ordered Ba0.5Sr0.5Bi3 (space group P4/mmm), H in an interstitial position | r2SCAN+rVV10 | change of the cell's net moment with one H atom added: 0.00 μB
Tm8C3S6 (space group P-31m) | DFT (r2SCAN) | bulk modulus: 99 GPa